formula & symmetry & case & method & remark & result \\
\hline
TiSi2 & Fddd & defect pair of a missing Ti atom and C at an interstitial site, in a hole beside the vacant site, with a the shortest axis and c the longest & RPBE & not checked against measurements & formation energy relative to that of C's most stable site (extreme Ti-rich limit, where a native defect costs no energy) 3.27 eV; formation energy relative to that of C's most stable site (extreme Si-rich limit, where a native defect costs no energy) 0.00 eV; formation energy relative to that of C's most stable site (chemical potentials midway between their two extremes) 1.59 eV \\
Al3Sc & Pm-3m & defect pair of a missing Al atom and C at an interstitial site & RPBE & not checked against measurements & formation energy relative to that of C's most stable site (extreme Al-rich limit, where a native defect costs no energy) 1.34 eV; formation energy relative to that of C's most stable site (extreme Sc-rich limit, where a native defect costs no energy) 0.59 eV; formation energy relative to that of C's most stable site (chemical potentials midway between their two extremes) 0.97 eV \\
Al5W & P6_322 & defect pair of a missing Al atom and C at an interstitial site, vacancy on the 6g Al site & r²SCAN & not checked against measurements & formation energy relative to that of C's most stable site (extreme Al-rich limit, where a native defect costs no energy) 1.11 eV; formation energy relative to that of C's most stable site (extreme W-rich limit, where a native defect costs no energy) 0.58 eV; formation energy relative to that of C's most stable site (chemical potentials midway between their two extremes) 0.85 eV \\